| Compound | Space group | Case | Method | Remark | Result | observed |
|---|---|---|---|---|---|---|
| Fe | Fm-3m | - | GGA-PBE | doubtful | density of states within about 0.4 eV of the Fermi level 1.625 states/eV per atom | - |
| VTaNbC3 | P3m1 | neutral Va_Nb center, 24-atom supercell | GGA-PBEsol | - | density of states within about 0.4 eV of the Fermi level 0.343 states/eV per atom | - |
| Ni | - | - | r2SCAN meta-GGA | - | density of states within about 0.4 eV of the Fermi level 1.154 states/eV per atom; spin polarisation near the Fermi level -76.90 %; largest spin moment on one atom 0.821 μB | ordered moment = 0.6 μB (fcc, for Ni, 0 K, neutron diffraction) |
| rutile-type IrO2 | - | - | DFT-LDA | - | density of states within about 0.4 eV of the Fermi level 0.484 states/eV per atom | - |